| Compound | System | Method | Shortest distance from the molecule's C to an inhibitor's H [Å] | Precursor Ru height above the top non-hydrogen atom of the undisturbed layer [Å] | q_Bader of the adsorbed molecule [e] |
|---|---|---|---|---|---|
| clean (110) facet of W | bis(ethylcyclopentadienyl)ruthenium adsorbed on a full inhibitor layer of butanethiol (bound by BuSH → C4H9* + S* + ½ H2; 2.7 per nm²), 1.48 nm² cell | r2SCAN+rVV10 | 2.54 | 1.9 | 0.01 |